amorphous InGaZnO4 of low density (5.24 g/cm³), In atom (with a share of the trapped electrons; neighbours O at 2.16, 2.18 and 2.19 Å; nearest metal Ga at 3.07 Å; 2.86 Å from the defect) at interstitial H (charge -1; as a hydroxyl; nearest metals Zn at 2.4 Å, In at 2.7 Å, Zn at 2.8 Å, In at 2.9 Å and In at 2.9 Å)
functional: DFT-r2SCAN
remark: a learned potential made the glass; it may ionize in a larger cell; metals trap two of the electrons, and in HSE06 such forms are almost never as stable as charge +1
gain of s electrons in the atom's sphere (relative to the same atom without the defect): 0.20